DFT results

Compound	System	Functional	Remark	Result
bare Mo(110)	reaction MoO2Cl2 → MoO2Cl* + Cl* at a full inhibitor layer of HCOOH (bound by HCOOH → CHO2* + ½ H2; 7.2 per nm²), 1.54 nm² cell, gas at 10 Pa	transition-state theory on optB88-vdW//r2SCAN+rVV10	not checked against measurements; the adsorbed precursor is ionized, so this holds only at about one per cell; the product can fall back, so it assumes a further step that takes 1 s; the top may be a constrained point on the way into the layer; with estimated vibrations	log10 of the site-normalized net reaction rate in s⁻¹ at 250 °C, with competing channels neglected -19.3; log10 of the site-normalized net reaction rate in s⁻¹ at 400 °C, with competing channels neglected -18.2; log10 of the site-normalized net reaction rate in s⁻¹ at 550 °C, with competing channels neglected -17.5
(101)-oriented α-cristobalite SiO$_{2}$ with single ≡Si–OH groups at a surface concentration of 4.9 nm⁻²	reaction O-[C3H9Si]* + Ru(EtCp)2 → O-Ru(EtCp)* + [C3H9Si]EtCp (Ru(EtCp)2 = bis(ethylcyclopentadienyl)ruthenium) at a full inhibitor layer of (dimethylamino)trimethylsilane (bound by SiMe3(NMe2) + H* → SiC3H9* + C2H7N; 2.5 per nm²), less one molecule per cell,, 1.63 nm² supercell, gas pressure 10 Pa	transition-state theory on r2SCAN+rVV10	not checked against measurements; a higher saddle may lie on the way; from a constrained structure, not a true saddle; the separated products may be too high; with estimated vibrations	log10 of the site-normalized net reaction rate in s⁻¹ at 150 °C, with competing channels neglected -37.5; log10 of the site-normalized net reaction rate in s⁻¹ at 250 °C, with competing channels neglected -30.9; log10 of the site-normalized net reaction rate in s⁻¹ at 350 °C, with competing channels neglected -26.4
amorphous Si3N4 with 4.3 NH2 and 4.3 NH per nm²	reaction N-H* + MoO2(acac)2 → N-MoO2(acac)* + Hacac (MoO2(acac)2 = bis(acetylacetonato)dioxomolybdenum) at a full inhibitor layer of acetylacetone (enol) (bound by Hacac + NH2* → C5H7O2* + NH3; 3.4 per nm²), 1.16 nm² cell, gas at 10 Pa	transition-state theory on rev-vdW-DF2//r2SCAN+rVV10	not checked against measurements; crowded by its periodic images; from a constrained structure, not a true saddle; its edge-sharing tetrahedra may be unusually reactive; one patch of a glass that a learned potential made; the final products' energy is unknown; the slab has a lower form; with estimated vibrations	log10 of the site-normalized net reaction rate in s⁻¹ at 150 °C, with competing channels neglected -48.2; log10 of the site-normalized net reaction rate in s⁻¹ at 250 °C, with competing channels neglected -39.6; log10 of the site-normalized net reaction rate in s⁻¹ at 350 °C, with competing channels neglected -33.7
a-HfO$_{2}$ slab with 6.7 surface OH per nm²	reaction O-H* + HfCpCl3 → O-Hf(C5H5)Cl2* + HCl (HfCpCl3 = trichloro(cyclopentadienyl)hafnium) at a full inhibitor layer of bis(dimethylamino)dimethylsilane (bound by SiMe2(NMe2)2 + H* → SiC4H12N* + C2H7N; 1.7 per nm²), less one molecule per cell,, 1.19 nm² supercell, gas pressure 10 Pa	transition-state theory on rev-vdW-DF2//r2SCAN+rVV10	not checked against measurements; from a constrained structure, not a true saddle; one patch of a glass that a learned potential made; the separated products may be too high; with estimated vibrations	log10 of the site-normalized net reaction rate in s⁻¹ at 150 °C, with competing channels neglected 3.4; log10 of the site-normalized net reaction rate in s⁻¹ at 250 °C, with competing channels neglected 2.2; log10 of the site-normalized net reaction rate in s⁻¹ at 350 °C, with competing channels neglected 1.4
a-Al$_{2}$O$_{3}$ slab with 7.2 surface OH per nm²	reaction O-H* + MoCl5 → O-MoCl4* + HCl at a full inhibitor layer of butyltrihydroxysilane (bound by Si(nBu)(OH)3 + OH* → SiC4H11O3* + H2O; 3.6 per nm²), less one molecule per cell,, 1.11 nm² supercell, gas pressure 10 Pa	transition-state theory on r2SCAN+rVV10	not checked against measurements; a product has no bond to the surface, and might desorb; an unconfirmed saddle; one patch of a glass that a learned potential made; the reference layer relaxed to a lower form; the separated products may be too high; the slab has a lower form; with estimated vibrations	log10 of the site-normalized net reaction rate in s⁻¹ at 250 °C, with competing channels neglected 4.1; log10 of the site-normalized net reaction rate in s⁻¹ at 400 °C, with competing channels neglected 4.1; log10 of the site-normalized net reaction rate in s⁻¹ at 550 °C, with competing channels neglected 4.0
bare W(110)	reaction [C6H13S]* + MoCl5 → Cl* + [C6H13S]MoCl4 at a full inhibitor layer of hexanethiol (bound by HexSH → C6H13S* + ½ H2; 6.1 per nm²), less one molecule per cell,, 1.48 nm² cell, gas at 10 Pa	transition-state theory on r2SCAN+rVV10	not checked against measurements; each molecule is taken to wait as the bound ion; from a constrained structure, not a true saddle; the adsorbed precursor is ionized, so this holds only at about one per cell; the reference layer relaxed to a lower form; the top may be a constrained point on the way into the layer; with estimated vibrations	log10 of the site-normalized net reaction rate in s⁻¹ at 250 °C, with competing channels neglected -27.0; log10 of the site-normalized net reaction rate in s⁻¹ at 400 °C, with competing channels neglected -16.3; log10 of the site-normalized net reaction rate in s⁻¹ at 550 °C, with competing channels neglected -9.6
bare Ru(0001) slab	reaction AlCl3 → AlCl2* + Cl* at a full inhibitor layer of aniline (bound by aniline → C6H6N* + ½ H2; 1.9 per nm²), 1.57 nm² supercell, gas pressure 10 Pa	transition-state theory on optB88-vdW//r2SCAN+rVV10	not checked against measurements; an unconfirmed saddle; with estimated vibrations	log10 of the site-normalized net reaction rate in s⁻¹ at 150 °C, with competing channels neglected 4.3; log10 of the site-normalized net reaction rate in s⁻¹ at 250 °C, with competing channels neglected 4.3; log10 of the site-normalized net reaction rate in s⁻¹ at 350 °C, with competing channels neglected 4.3
bare Cu(111)	reaction [C8H17S]* + Ru(tmm)(CO)3 → [C8H17S]Ru(tmm)(CO)2* + CO (Ru(tmm)(CO)3 = tricarbonyl(trimethylenemethane)ruthenium) at a full inhibitor layer of 1-octanethiol (bound by OctSH → C8H17S* + ½ H2; 6.1 per nm²), less one molecule per cell,, 1.48 nm² cell, gas at 10 Pa	transition-state theory on optB88-vdW//r2SCAN+rVV10	not checked against measurements; a structure isn't fully relaxed; from a constrained structure, not a true saddle; other bonds change too; the final products' energy is unknown; with estimated vibrations	log10 of the site-normalized net reaction rate in s⁻¹ at 150 °C, with competing channels neglected -31.8; log10 of the site-normalized net reaction rate in s⁻¹ at 250 °C, with competing channels neglected -25.9; log10 of the site-normalized net reaction rate in s⁻¹ at 350 °C, with competing channels neglected -21.8